Task: estimate the PBEsol result for LuTaO₄ in Pc (remark: doubtful).
Answer: CBM effective mass 1.71 m₀

Task: estimate the r2SCAN result for Na₂La₂Si₃O₁₀ in I4/mmm (-2.4% (001) biaxial strain).
Answer: CBM effective mass 1.08 m₀

Task: estimate the TPSS result for BePbSSe in P3m1.
Answer: CBM effective mass 0.44 m₀

Q: What does LDA give for monoclinic LaTaO₄ in P2₁/c (uniaxially strained by +1% along [010]) (remark: doubtful)?
A: The CBM effective mass is 0.93 m₀.

Task: estimate the PBE result for ordered Sn₀.₇₅Si₀.₂₅O₂ in Cmmm (uniaxially strained by +1% along [001]).
Answer: CBM effective mass 0.19 m₀

Task: estimate the PBE result for ordered Sn₀.₂₅Ge₀.₇₅S in Cm (remark: doubtful: the gap is so narrow that the bands may be inverted).
Answer: CBM effective mass 0.19 m₀

Task: estimate the LDA result for ordered Ge₀.₂₅Si₀.₇₅O₂ in C2 (+1.6% (001) biaxial strain).
Answer: CBM effective mass 0.58 m₀

Q: What does PBEsol give for ordered MgTe₀.₅Se₀.₅ in P-6m2?
A: The CBM effective mass is 0.32 m₀.

Task: estimate the GLLB-SC result for InGaAl2O6 in Cm (+1% biaxial strain in the (001) plane).
Answer: CBM effective mass 0.36 m₀

Task: estimate the PBEsol result for Zn₃InAlO₆ in R3m (remark: doubtful: the gap is so narrow that the bands may be inverted).
Answer: CBM effective mass 0.14 m₀

Q: What does TASK give for monoclinic K₂SnCl₆ (+1.6% (010) biaxial strain)?
A: The CBM effective mass is 1.12 m₀.

Q: What does AM05 give for monoclinic GaAlO₃ in C2/m (-1% (001) biaxial strain)?
A: The CBM effective mass is 0.32 m₀.

Q: What does PBE give for Pb₂ZrSnO₆ in Amm2 (-1.5% (100) biaxial strain)?
A: The CBM effective mass is 0.30 m₀.

Task: estimate the WC result for K₃Cl₂I in P-6m2 (P = 4 GPa).
Answer: CBM effective mass 0.44 m₀

Task: estimate the PBEsol result for LiCuIn₂Se₄ in I-4 ((001) biaxial strain, ε_∥ = -1.5%, ε_⊥ = 0).
Answer: CBM effective mass 0.08 m₀

Q: What does PBEsol+SOC give for YInAlN3 in P3m1?
A: The CBM effective mass is 0.43 m₀.

Q: What does PBEsol give for RbNaBeF4 in P63?
A: The CBM effective mass is 0.60 m₀.

Q: What does mBJ give for ScAlN2 in R-3m?
A: The CBM effective mass is 0.47 m₀.

Q: What does LDA give for β-Ga₂Se₃ in Cc?
A: The CBM effective mass is 0.12 m₀.

Task: estimate the PBEsol result for La5YO9 in Cm.
Answer: CBM effective mass 1.31 m₀

Q: What does LDA give for ordered NiCl₁.₅Br₀.₅ in C2/m (+1% (001) biaxial strain) (remark: doubtful)?
A: The CBM effective mass is 1.12 m₀.

Q: What does optB88-vdW give for ordered Mg₀.₄Cd₀.₆O in Imm2 (in the unit cell of Mg₂Zn₃O₅)?
A: The CBM effective mass is 0.20 m₀.

Q: What does PBE give for HfSiO4 in R-3m (+1.5% biaxial strain in the (0001) plane, other dimensions held)?
A: The CBM effective mass is 0.65 m₀.

Task: estimate the PBE result for CsRbO in F-43m ((001) biaxial strain, ε_∥ = -1.5%, ε_⊥ = 0).
Answer: CBM effective mass 0.34 m₀

Q: What does PBE give for 2H-WSe2 in P63/mmc (+4.5% shear strain between [1-100] and [0001]) (remark: doubtful)?
A: The CBM effective mass is 0.44 m₀.

Task: estimate the PBEsol result for InGa3P4 in R3m (+1.6% biaxial strain in the (11-20) plane).
Answer: CBM effective mass 0.08 m₀

Task: estimate the PBE result for InAlO₃ in R32 (-0.75% (11-20) biaxial strain).
Answer: CBM effective mass 0.26 m₀

Task: estimate the r2SCAN result for YGaO₃ in R-3c (in the unit cell of YAlO₃).
Answer: CBM effective mass 0.63 m₀

Q: What does PBEsol give for ordered Mg₀.₂Cd₀.₆Zn₀.₂Te in Cm (-1% (001) biaxial strain)?
A: The CBM effective mass is 0.09 m₀.

Q: What does PBEsol give for ScGe₂TaO₆ in Pmm2?
A: The CBM effective mass is 0.45 m₀.

Task: estimate the PBEsol result for ordered BeZn₀.₅Cd₀.₅O₂ in Pm (uniaxially strained by -0.5% along [100]).
Answer: CBM effective mass 0.31 m₀

Q: What does PBEsol give for TiSnSi₂O₈ in Pm?
A: The CBM effective mass is 1.10 m₀.